## FrO6TaU (#4), temperature: 300
Boltzmann equation in r²SCAN results
mean lattice thermal conductivity in r2SCAN at 300 K: 1.44 W/(m K)
lattice thermal conductivity in its worst direction at 300 K by the Boltzmann equation in r2SCAN: 1.40 W/(m K)
ratio of the best direction's lattice thermal conductivity to the worst's at 300 K by the Boltzmann equation in r2SCAN: 1.06
mean width of the phonons, as a share of their frequency, in r2SCAN at 300 K: 4.3 %
share of the lattice thermal conductivity that is tunnelling between modes at 300 K by the Boltzmann equation in r2SCAN: 43 %

## P6PdRe (#12)
r2SCAN results
density: 5.89 g/cm³
energy above competing phases: 139 meV/atom
cohesive energy: 4.29 eV/atom
states at Fermi level: 0.49 per eV per atom

## AuTl2 (#140)
r2SCAN results
net magnetic moment: 0.00 μB per atom

## AgCl5Cs2Pd (#123)
r2SCAN results
mean electron effective mass: 0.52 electron masses

## Y2O2Se (yttrium oxyselenide) (#164)
r2SCAN results
volume: 17.3 Å³ per atom

## Be4BrF6I (#8)
r2SCAN results
density: 2.71 g/cm³
cohesive energy: 4.76 eV/atom

## PSi3Zr5 (#193)
r2SCAN results
density: 5.76 g/cm³
cohesive energy: 6.12 eV/atom
states at Fermi level: 0.385 per eV per atom

## BaMg2Se3 (#71)
at 0 K, the Pockels tensor results
largest clamped Pockels coefficient r: 0.00 pm/V
largest clamped n³r over the permittivity along the field: 0.00 pm/V
clamped n³r in the best direction: 0.0 pm/V

## CoO4V (#148)
r²SCAN+U results
highest vibration at Γ, without the longitudinal shift: 1103 cm⁻¹
frequency of the strongest infrared line: 673 cm⁻¹
share of the strongest infrared line in the strength of all: 49 %
strength of the strongest infrared line: 2453 km/mol per formula unit
strength per volume of all the infrared lines: 69.89 km/mol per Å³

## Al4HgPd5 (#166)
the learned potential PET-MAD, at its own relaxed structure and not DFT's results
volume in a learned potential, at its own relaxed structure: 15.01 Å³ per atom
formation energy in a learned potential, at its own relaxed structures: -0.745 eV per atom
energy above rivals in a learned potential, at its own relaxed structures: 64 meV per atom

## KSnBr3 (potassium tin tribromide) (#33)
r²SCAN+rVV10 results
volume: 34.1 Å³ per atom

## MgO6Si2Zn (#148)
r²SCAN+rVV10 results
remark: without LO-TO splitting
highest zone-center phonon frequency: 1095 cm⁻¹

## LuMgRh2 (Fm-3m)
r²SCAN+rVV10 results
density: 10.20 g/cm³
energy above competing phases: -3 meV/atom
cohesive energy: 5.29 eV/atom
states at Fermi level: 0.43 per eV per atom

## F6KLiNi (#216)
r²SCAN+U results
shear modulus: 19.1 GPa
Young's modulus: 50 GPa

## C4HgN4S4Sr (#23)
r2SCAN results
formation energy: -0.12 eV per atom

## epsilon-hafnium dihydride (#139)
r2SCAN results
formation energy: -0.55 eV per atom
experiment: formation enthalpy -133 kJ/mol (298 K)

## O7Sb2Si2 (#164)
HSE06 results
calculated least direct gap: 4.76 eV

## AlGe2LiRh4 (#166)
r2SCAN results
volume: 13.1 Å³ per atom

## SrRu2Ge2 (I4/mmm)
r2SCAN results
density: 7.50 g/cm³
energy above competing phases: -101 meV/atom
cohesive energy: 4.98 eV/atom
states at Fermi level: 0.36 per eV per atom

## FeLiSe2 (#122)
r2SCAN results
mean electron effective mass: 2.19 electron masses

## CsAsO2 (cesium metaarsenite) (#40)
r²SCAN, harmonic results
lowest optical phonon at Γ (negative if imaginary) by r2SCAN: 34 cm⁻¹
highest phonon at Γ without the LO shift by r2SCAN: 839 cm⁻¹
lowest phonon among the waves that double the cell (negative if imaginary) by r2SCAN: -7 cm⁻¹
top of the phonon spectrum by r2SCAN: 851 cm⁻¹

## ThS2 (thorium disulfide) (#189)
r2SCAN results
density: 7.30 g/cm³
energy above competing phases: 25 meV/atom
cohesive energy: 6.24 eV/atom
experiment: ThS2 (Pnma): density 7.3 g/cm³ (pycnometry), cohesive energy 6.15 eV per atom (heats of formation)

## NaPZn (#62)
HSE06 results
calculated least direct gap: 2.04 eV

## GeSe2 (germanium diselenide) (#33)
r²SCAN+D4 with independent particles and r²SCAN+D4's gap, at long wavelengths results
long-wave birefringence by independent particles: 0.032
long-wave refractive index by independent particles: 2.81
experiment: GeSe2 (phase not stated): refractive index 2.65 (at 589 nm, least principal value)